Calculated properties

Task: estimate the r²SCAN result for Pb2SnS3 (space group I4/mmm).
Answer: density 6.698 g/cm³, mean distance to the nearest neighbour 2.923 Å, lattice constant a 4.190 Å, lattice constant c 17.77 Å and mean distance from the S site to its 6 nearest neighbours 2.963 Å

Q: What does r²SCAN give for TaWMoC2 (space group R3m)?
A: The density is 13.41 g/cm³, the mean distance to the nearest neighbour is 2.140 Å, the lattice constant a is 3.066 Å, the lattice constant c is 22.12 Å and the mean distance from the Ta site to its 3 nearest neighbours is 2.143 Å.

Q: What does PBEsol give for InGa2N3 (space group P3m1)?
A: The density is 6.454 g/cm³, the mean distance to the nearest neighbour is 1.968 Å, the lattice constant a is 3.290 Å, the lattice constant c is 8.130 Å and the mean distance from the Ga site to its 4 nearest neighbours is 1.980 Å.

Q: What does PBEsol give for InAl2Sb2As (space group I-4m2)?
A: The density is 4.708 g/cm³, the mean distance to the nearest neighbour is 2.614 Å, the lattice constant a is 4.331 Å, the lattice constant c is 18.32 Å and the mean distance from the Sb site to its 4 nearest neighbours is 2.713 Å.